Computed values

* KYbAsO4 (R-3): r2SCAN meta-GGA closest As–O contact distance 1.67 Å, closest Yb–O contact distance 2.31 Å, closest K–O contact distance 2.59 Å
* Rb2HgPuCl6 (P-1): r2SCAN+rVV10 closest Pu–Cl contact distance 2.58 Å, closest Hg–Cl contact distance 3.31 Å, closest Rb–Cl contact distance 3.32 Å
* La6In2CN (Fm-3m): r2SCAN meta-GGA closest La–N contact distance 2.59 Å, closest La–C contact distance 2.61 Å, closest La–In contact distance 3.68 Å
* Ba2Pd6BiAs (R-3m): r2SCAN meta-GGA closest Pd–As contact distance 2.42 Å, closest Pd–Bi contact distance 2.69 Å, closest Ba–Pd contact distance 3.34 Å